First-principles data

formula & space group & functional & result \\
\hline
CdSe2Sn & R3m & HSE06@PBE & calculated direct band gap 1.743 eV \\
BiNbO6Pb2 & Amm2 & HSE06@PBE & calculated direct band gap 2.834 eV \\
Pb5Hg3S4Se4 & R3m & PET-OMat-S (machine-learned potential) & cell volume per atom 34.2 Å3/atom \\
Sr3CuFe2O6 & P4/mmm & r2SCAN meta-GGA & net magnetization 0.58 Bohr magnetons per atom \\